ωB97M-V/C-PCM//B3LYP-D4 predicts that the aqueous cleavage of the Zn-O bond of Zn(OH)(H2O)2-OZn(OH)(H2O)2 (a cluster model of an oxide of In, Ga, Zn or Sn, such as IGZO or ITO) by two HF (3 additional explicit water molecules, 1 M preassociated etchant, incoming ligand binds to the metal first) (remark: this method missed its lab check; includes the metal's uptake of water; the metal may hold too few waters; forms with a further bridge, which can be much lower, were left out) has a ΔG(separated reactants → Int3, 25 °C) with the bond unbroken and a new metal-bound group other than H₂O of -51.8 kJ mol⁻¹ and a Gibbs energy ΔG of the post-reactive complex relative to the reactants at infinite separation (25 °C) of -78.6 kJ mol⁻¹.

r2SCAN+rVV10 gives Pca2₁ HfO2 with 12.5% La on cation sites and compensating vacancies on 3.12% of O sites, dopants filling adjacent cation planes perpendicular to the b axis in turn (fully relaxed Hf28La4O62 supercell) an average transverse effective charge Z*_T of La of 4.25 e, an average transverse effective charge Z*_T of Hf of 5.15 e and an average transverse effective charge Z*_T of O of -2.60 e.

LC-ωPBE-D3(BJ)/SMD//B3LYP-D4 predicts that the aqueous cleavage of the Si-O bond of Si(OH)3-OC(O)CH3 (a cluster model of deposited SiO2) by HF with H3O⁺ (associative reaction path, 1 M etchant as a preformed complex, 3 added explicit waters) (remark: this method missed its lab check; in ωB97M-V/SMD it lies below a neighboring minimum, so is no barrier from that side) has a ΔG_TS2 relative to the free reactants (Si-O breaking, T = 25 °C) of 12.1 kJ mol⁻¹.

DD-PBE0 on HSE06 geometries predicts that the complex formed by Y on the Zr site and C on the O site (Y_Zr–C_O) in m-ZrO2 (charge +2, spin 1/2, on the O site with 3 Zr at a mean 2.09 Å, about C1 symmetry, nucleus: Zr with 6 O at 2.04 to 2.32 Å and 1 C at 2.54 Å, 2.54 Å from the atom with the most spin) has a Voronoi spin population of the atom of 0.061 electrons.

rev-vdW-DF2 predicts that the reaction Mo((CH3)3CN)2(N(CH3)2)2* → Mo((CH3)3CN)(N(CH3)2)2* + (CH3)3CN* on Si-terminated tetragonal MoSi2(112) precovered with 3.6 I per nm² (lateral cell area: 1.65 nm²) (remark: this method missed its lab check on clean surfaces' barriers; the surface itself rearranges; the clean surface was searched harder than the layer; it binds differently on the clean surface; the clean surface's value is doubtful) has an E_TS(covered) − E_TS(clean), both relative to the gas phase of 1.01 eV.

HSE06 hybrid DFT predicts that Be on Al's site next to a vacancy of N in wurtzite AlN (P63mc) (charge -1, spin 1/2, about Cs symmetry, nucleus: Al with 3 N at 1.90 to 1.91 Å, with the most spin) (remark: the isotropic part lacks core polarization) has a ²⁷Al Fermi contact coupling A_iso of 451 MHz and a ²⁷Al anisotropic hyperfine constant b (A∥ = a + 2b) of 24.5 MHz.

transition-state theory on r2SCAN+rVV10 predicts that the reaction SiH2* → SiH* + H* (decomposition of an adsorbed fragment; the group's H moves to a surface Si atom that is two bonds from its site) bridging the two atoms of one dimer (Si and Si) on otherwise clean Si (001)-2×1 surface with +1.5% in-plane lattice strain (lateral cell area of 2.44 nm²) (remark: this method missed its lab check on barriers; the path was followed in a higher electronic state) has a log10 k (k in s⁻¹) at 400 °C of 5.2, a log10 k (k in s⁻¹) at 600 °C of 7.0, a log10 k (k in s⁻¹) at 800 °C of 8.1 and a log10 k (k in s⁻¹) at 1000 °C of 8.9.

r2SCAN+rVV10 predicts that La-doped polar orthorhombic HfO2 (Pca2₁) with La on 6.25% of cation sites and charge-compensating vacancies on 1.56% of O sites ((111) film, 0% biaxial strain, Hf30La2O63 SQS cell, homogeneous polarization switching with polar and spacer layers interchanged) has a mean anion displacement between the two polarization states, relative to the cations of 0.522 Å and a path-averaged dynamical charge of the anion of -1.94 e.

RPBE ΔSCF on r2SCAN+rVV10 geometries gives a C atom (in C9H9O3Ru; bonded to 2 H, C and Ru; C-C 1.43 Å, C-Ru 2.18 Å) of the adsorbed product of the step Ru(dmbd)(CO)3 → C9H9O3Ru* + H* (Ru(dmbd)(CO)3 dissociates at a C-H bond of one of the diene's methyls; dmbd = 2,3-dimethylbutadiene) on Pt(111), with a quarter layer of O in fcc hollows (2×2) (coverage 0.94 per nm²) (remark: its lab check passed, but had no case like this; the program warned about the relaxation's electronic state; the product may have lower forms) a C 1s BE (vs. E_F, one-point calibration to experiment) of 283.82 eV.

r2SCAN+rVV10 gives zincblende GaN with 4.17% Dy cation substitution (zero external stress, random alloy modelled by one Ga46Dy2N48 SQS) a Bader charge of Ga (average) of 1.65 e, a Bader charge of Dy (average) of 1.89 e and a Bader charge of N (average) of -1.66 e.

harmonic transition-state theory on RPBE//rev-vdW-DF2 predicts that the reaction W(C6H6)2* + O* → W(C6H6)* + cyclo[CH(O)CHCHCHCHCH]* on W(110) (remark: an adsorbate's ring lies on the surface, and has nearly left its metal; only an estimate, as no saddle converged) has a log10 of the reverse rate constant in s⁻¹ at 300 °C, per site at unit coverages of -17.1.

r2SCAN+rVV10 gives a gallium dangling bond back-bonded to three nitrogen atoms near the interface of HfO2 with the (0001) surface of GaN (0.7 Å into the GaN from interface 1, the Ga face, (0001), of GaN against HfO2, total charge 0, reaction: Ga• + NH3 → Ga-NH2 + H) (remark: one path at one site in one model; the released atom ends up bonded, not free; the products have a lower arrangement; the end differs between HSE06 and r2SCAN; not checked against measurements) a reverse barrier of 0.35 eV.

HSE06 hybrid DFT predicts that P on O's site in rutile GeO2 (P42/mnm) (remark: an unsure finite-size correction; the host's gap may be too narrow; not checked against measurements) has an ε(7+/5+) − E_v of 1.03 eV and an E_c − ε(7+/5+) of 2.75 eV.

RPBE ΔSCF on r2SCAN+rVV10 geometries gives a surface Ti atom (bonded to 7 Si, and to Br of the adsorbate; level with the adsorbate-free surface's top heavy atom) beside adsorbed atomic Br on TiSi2(001) (Strukturbericht C54, clean surface) (0.64 nm⁻² coverage) (remark: its lab check passed, but had no case like this; the thin slab distorts; the surface is metastable, as it has a lower form; includes a rearrangement of the slab; a bond of the surface opens) an E_B(Ti 2p3/2) − E_B(substrate Ti 2p3/2) of 0.60 eV.

HSE06 hybrid DFT gives substitutional Pd (Pd_C) in cubic diamond (C) (charge -2, spin 1, about C3v symmetry, nucleus: C with 4 C at 1.52 to 1.55 Å, 3.93 Å from the atom with the most spin, mean of 6 alike) a principal ¹³C hyperfine coupling constant of smallest magnitude of 18.6 MHz, a ¹³C hyperfine tensor eigenvalue with the second-largest absolute value of 18.6 MHz, a ¹³C hyperfine principal value A_zz (largest in magnitude) of 23.2 MHz and a core spin-polarisation contribution to the ¹³C Fermi contact term of -1.16 MHz.

PBEsol ΔSCF on r2SCAN+rVV10 geometries gives an O atom (bonded to C and Hf) of intact adsorbed Hf(OiPr)4 on clean Ru(0001) (0.63 nm⁻² coverage) (remark: not checked against measurements) a core-level O 1s binding-energy shift (relative to O bonded to C and Hf in gaseous Hf(OiPr)4, after adding the adsorbate-free surface's work function) of -0.34 eV.

HSE06 ΔSCF on r2SCAN geometries predicts that the complex formed by Na in an interstitial position and Mg on the Si site (Na_i–Mg_Si) in α-quartz SiO2 (charge -1, atom: Mg with 4 O at 1.84 to 1.94 Å and 1 Na at 2.63 Å, part of the defect) (remark: such values missed their lab check, which had only other elements; the frozen core may make Mg's shifts 10 to 20% too large) has a Mg 2p core-level shift with respect to Mg_Si in the -2 charge state of 1.32 eV.

transition-state theory on PBEsol predicts that a single Ti adatom at a close-packed step of Ta(110) (remark: the same calculation in r2SCAN+rVV10 missed its lab check on barriers; functionals disagree on its spin) has a single-path rate of adatom descent at the step via the hopping mechanism at 25 °C of 8.7e-13 s⁻¹, a single-path rate of adatom descent at the step via the hopping mechanism at 100 °C of 7.6e-08 s⁻¹, a single-path rate of adatom descent at the step via the hopping mechanism at 250 °C of 0.032 s⁻¹ and a single-path rate of adatom descent at the step via the hopping mechanism at 400 °C of 43 s⁻¹.

r2SCAN meta-GGA gives Br on the P site (Br_P) in GaP a nearest-neighbor Br-Ga distance (charge state +2) of 2.67 Å, a magnitude of the Br displacement from its lattice site for defect charge +2 of 0.05 Å, a nearest-neighbor Br-Ga distance (charge state +1) of 2.65 Å, a magnitude of the Br displacement from its lattice site for defect charge +1 of 0.09 Å, a nearest-neighbor Br-Ga distance (charge state 0) of 2.63 Å and a magnitude of the Br displacement from its lattice site for defect charge 0 of 0.14 Å.

HSE06 hybrid DFT gives the complex formed by Ca on the Ga site and C on the O site (Ca_Ga–C_O) in monoclinic Ga2O3 (charge 0, spin 1/2, on the O site with 3 Ga at a mean 1.91 Å and the Ga site with 6 O at a mean 2.00 Å, about C1 symmetry, nucleus: O with 3 Ga at 1.84 to 1.91 Å, 2.93 Å from the atom with the most spin) a l = 1 component of the spin population in the atom's PAW sphere of 0.019 electrons.

HSE06 on r2SCAN geometries predicts that an O atom (bonded to 2 In and 2 Zn at 2.04 to 2.22 Å) in amorphous In-Ga-Zn oxide (In:Ga:Zn = 1:2:1) (defect-free, quenched sample 6) (remark: such values missed their lab check; a learned potential made the glass; the sign means little, as η is near 1) has a ¹⁷O NMR quadrupolar coupling parameter C_Q of -2.13 MHz.

RPBE//rev-vdW-DF2 predicts that cleavage of chlorine from surface-bound AlClI2, with AlI2 and Cl both staying adsorbed, on Ni2Al3(10-11) terminated by aluminum has a reaction barrier measured from the adsorbed reactant of 0.39 eV and an E_a,app (from the gas-phase reactant) of -1.57 eV.

r2SCAN meta-GGA predicts that an O atom (neighbours Ga at 1.97 Å (which has 5 O), In at 2.24 Å (4 O), In at 2.24 Å (6 O), In at 2.28 Å (5 O); 2.61 Å from the defect) at an O vacancy (charge 0; the missing O was bonded to 3 In and 1 Ga; nearest metals In at 1.7 Å, In at 2.0 Å, Ga at 2.4 Å, In at 2.7 Å and In at 3.6 Å) in a-InGaO (In:Ga = 3:1) (remark: not checked against measurements; a learned potential made the glass; with the core hole its sign may differ) has a ΔE_B(O 1s, initial state) with respect to the pristine-film O average of 0.51 eV and a defect-induced initial-state shift in the O 1s binding energy of the same atom of 0.35 eV.

one-shot HSE06 on r2SCAN+rVV10 orbitals and geometries predicts that a free-standing ZrO2 slab (parent phase: tetragonal P42/nmc, orientation: (101), cation layers: 6) (clean slab co-doped (1 Nb_Zr, 1 N_O) per 45 Å² cell, dopants in the outermost cation layer, indexed on a 3.6 × 3.6 × 5.2 Å cell) (remark: the same calculation in r2SCAN+rVV10 missed its lab check) has a segregation energy from the film center, negative if favorable of -0.298 eV per Nb.